First-principles data

According to HSE06, Li₂PtIn (F-43m, #216) has an average DOS within approximately ±0.2 eV of the Fermi level of 0.301 states/eV per atom and an avg. Fermi velocity v_F of 10.53 10⁵ m/s.
At the SevenNet-l3i5 (machine-learned potential) level, CdZn₂S₂Se (Imm2, #44) shows a mean atomic volume of 23.1 A^3/atom.
According to PET-OMat-S (machine-learned potential), LuRh₂PtB (P4/mmm, #123) has a compression modulus of 191 GPa.
According to HSE06, SrMgZn₂F₈ (Cmmm, #65) ((001)-plane biaxial strain: +2.4%, cell clamped out of plane) has a calculated min. direct gap of 7.145 eV.